We ran r2SCAN on r2SCAN+rVV10 geometries on a surface Mo atom (bonded to 10 Mo, and to C of the adsorbate; 0.1 Å above the adsorbate-free surface's top heavy atom; one of 2 alike) beside reacted CO2 (split into O (on Mo) and CO (on Mo)) on clean Mo(110) (adsorbate coverage of 0.89 per nm²) (remark: other products may be lower) and found that its Bader charge of Mo (ground state) is 0.29 e, its Bader charge of Mo (with the core hole, counting its charge) is -0.17 e and its range of the initial-state Mo 3d5/2 shifts over the like atoms (highest less lowest) is 0.09 eV.